First-principles data

Q: What does RPBE ΔSCF on r²SCAN+rVV10 geometries give for an O atom (bonded to C and Ti) of intact adsorbed Ti(OiPr)4 on bare Ru(0001) (coverage 0.63 per nm²) (remark: its lab check passed, but had no case like this; a charge-transfer final state, so the main line may lie higher)?
A: The core-level O 1s binding energy (from the Fermi level, calibrated to one measured line) is 531.25 eV.

Q: What does HSE06 ΔSCF on r²SCAN+rVV10 geometries give for a surface O atom (bonded to 2 H and Ti; donating an H bond to O; 0.4 Å above the adsorbate-free surface's top heavy atom) beside reacted MeSO3H (split into CH3O3S (on Ti) and H (on O)) on hydroxylated anatase TiO2 (001) facet with 4.7 singly coordinated OH groups per nm² (at a coverage of 0.78/nm²) (remark: its lab check passed, but had no case like this; the real surface's full reconstruction is left out; other products may be lower)?
A: The core-level O 1s binding energy (from the vacuum level of the adsorbate-free surface, calibrated to one measured line) is 539.36 eV and the core-level O 1s binding-energy shift (relative to the substrate's own line) is 3.61 eV.

Q: What does r²SCAN ΔSCF on r²SCAN+rVV10 geometries give for an O atom (in C12H14O3Y; bonded to 2 O) of the adsorbed product of the step O-Y(MeCp)2* + O3 → O-Y(MeCp)(MeCpO3)* (earlier: Y(MeCp)3 binds at O-H and loses MeCp as MeCpH) on (101) surface of α-cristobalite SiO2 with a single-silanol density of 4.9 nm⁻² (at a coverage of 0.61/nm²) (remark: its lab check passed, but had no case like this; the product may have lower forms; less sure, as electrons probably drifted into a level that the hole pulls down)?
A: The core-level O 1s binding energy (from the vacuum level of the adsorbate-free surface, calibrated to one measured line) is 539.83 eV, the core-level O 1s binding-energy shift (relative to the substrate's own line) is 1.86 eV and the final-state (screening) part of the O 1s shift (relative to the substrate's own line) is -0.80 eV.

Task: estimate the r²SCAN ΔSCF on r²SCAN+rVV10 geometries result for a surface O atom (bonded to H and Hf, and to Zr of the adsorbate; accepting an H bond from O; 1.7 Å below the adsorbate-free surface's top heavy atom) beside the adsorbed product of the step O-H* + ZrCp(NMe2)3 → O-Zr(C5H5)(NMe2)2* + HNMe2 on amorphous HfO2 with 6.7 OH per nm² (coverage 0.84 per nm²) (remark: its lab check passed, but had no case like this; one small patch, and a learned potential made the glass; the product may have lower forms).
Answer: core-level O 1s binding energy (from the vacuum level of the adsorbate-free surface, calibrated to one measured line) 535.85 eV, core-level O 1s binding-energy shift (relative to the substrate's own line) 1.50 eV, initial-state part of the O 1s shift (relative to the substrate's own line) 0.67 eV and final-state (screening) part of the O 1s shift (relative to the substrate's own line) 0.83 eV

Task: estimate the HSE06 ΔSCF on r²SCAN+rVV10 geometries result for a surface O atom (bonded to H and 2 Al, and to Zn of the adsorbate; 0.1 Å above the adsorbate-free surface's top heavy atom) beside the adsorbed product of the step O-H* + O-ZnEt* → (O)2Zn* + C2H6 (earlier: ZnEt2 binds at O-H and loses Et as C2H6) on hydroxylated α-Al2O3(0001) surface with 15.3 bridging OH groups per nm² (at a coverage of 0.73/nm²) (remark: its lab check passed, but had no case like this; the product may have lower forms).
Answer: core-level O 1s binding energy (from the vacuum level of the adsorbate-free surface, calibrated to one measured line) 536.96 eV and core-level O 1s binding-energy shift (relative to the substrate's own line) 2.81 eV

Task: estimate the HSE06 ΔSCF on r²SCAN+rVV10 geometries result for a surface O atom (bonded to H and Zn, and to Sn of the adsorbate; donating an H bond to O; 0.6 Å above the adsorbate-free surface's top heavy atom) beside the adsorbed product of the step O-H* + SnMe(NMe2)3 → O-SnMe(NMe2)2* + HNMe2 on hydroxylated wurtzite ZnO(0001) (5.6 bridging OH/nm²) (at a coverage of 0.92/nm²) (remark: its lab check passed, but had no case like this; the slab has an unscreened polarization field; the slab's own field lowers the top's lines by roughly 0.2 eV against the substrate's; the product may have lower forms).
Answer: core-level O 1s binding energy (from the vacuum level of the adsorbate-free surface, calibrated to one measured line) 534.38 eV and core-level O 1s binding-energy shift (relative to the substrate's own line) 1.27 eV

Task: estimate the HSE06 ΔSCF on r²SCAN+rVV10 geometries result for a surface O atom (bonded to H, and to Hf of the adsorbate; 0.2 Å below the adsorbate-free surface's top heavy atom) beside reacted Hf(NMe2)4 (turned into C8H26HfN4O (with H2O from the slab, on Ge and O)) on dimerized Ge(100) (2×1) fully covered by OH/H pairs, one per dimer, with the OH groups in line along one side of the row (at a coverage of 0.78/nm²) (remark: its lab check passed, but had no case like this; other products may be lower).
Answer: core-level O 1s binding energy (from the vacuum level of the adsorbate-free surface, calibrated to one measured line) 534.74 eV

Q: What does PBEsol ΔSCF on r²SCAN+rVV10 geometries give for a surface O atom (bonded to 2 H and Zr; donating an H bond to O; 0.5 Å above the adsorbate-free surface's top heavy atom) beside reacted 2,2,6,6-tetramethyl-3,5-heptanedione (enol) (split into C11H19O2 (on Zr) and H (on O)) on hydroxylated monoclinic ZrO2(-111) surface (4.5 bridging OH/nm²) (at a coverage of 0.56/nm²) (remark: its lab check passed, but had no case like this; other products may be lower)?
A: The core-level O 1s binding energy (from the vacuum level of the adsorbate-free surface, calibrated to one measured line) is 538.44 eV and the core-level O 1s binding-energy shift (relative to the substrate's own line) is 3.61 eV.

Task: estimate the r²SCAN ΔSCF on r²SCAN+rVV10 geometries result for a surface O atom (bonded to 4 Ga; 1.5 Å below the adsorbate-free surface's top heavy atom) beside reacted BCl3 (split into BCl2 (on Ga and O) and Cl (on Ga)) on clean β-Ga2O3(010) slab (at a coverage of 0.73/nm²) (remark: its lab check passed, but had no case like this; the surface is metastable, as it has a lower form; other products may be lower).
Answer: core-level O 1s binding energy (from the vacuum level of the adsorbate-free surface, calibrated to one measured line) 536.84 eV, core-level O 1s binding-energy shift (relative to the substrate's own line) 0.50 eV, initial-state part of the O 1s shift (relative to the substrate's own line) 0.86 eV and final-state (screening) part of the O 1s shift (relative to the substrate's own line) -0.36 eV

Task: estimate the HSE06 ΔSCF on r²SCAN+rVV10 geometries result for a surface O atom (bonded to 2 H and Si; donating an H bond to Br, donating an H bond to O; 0.1 Å below the adsorbate-free surface's top heavy atom) beside reacted HBr (split into Br (with no bond to the surface) and H (on O)) on Si(111), with one OH on each top Si atom (coverage 0.87 per nm²) (remark: its lab check passed, but had no case like this; an idealized termination; other products may be lower).
Answer: core-level O 1s binding energy (from the vacuum level of the adsorbate-free surface, calibrated to one measured line) 538.23 eV

Q: What does r²SCAN ΔSCF on r²SCAN+rVV10 geometries give for an O atom (in Cl2MoO2; bonded to Mo, and to Sn of the surface) of reacted MoO2Cl2 (turned into Cl2FMoO2 (with F from the slab, on F and Sn)) on surface-fluorinated rutile SnO2(110) (4.7 F_t and 4.7 F_br per nm²) (at a coverage of 0.78/nm²) (remark: its lab check passed, but had no case like this; other products may be lower)?
A: The core-level O 1s binding energy (from the vacuum level of the adsorbate-free surface, calibrated to one measured line) is 537.15 eV, the core-level O 1s binding-energy shift (relative to the substrate's own line) is -1.50 eV, the initial-state part of the O 1s shift (relative to the substrate's own line) is -1.35 eV and the final-state (screening) part of the O 1s shift (relative to the substrate's own line) is -0.15 eV.

Q: What does RPBE ΔSCF on r²SCAN+rVV10 geometries give for an O atom (in C11H10Co2O5; bonded to C, and to 2 Mo of the surface) of the adsorbed product of the step CCTBA → CO* + C11H10Co2O5* (CCTBA dissociates at its Co-C bond) on bare Mo(110) (coverage 0.89 per nm²) (remark: its lab check passed, but had no case like this; the product may have lower forms)?
A: The core-level O 1s binding energy (from the Fermi level, calibrated to one measured line) is 531.32 eV.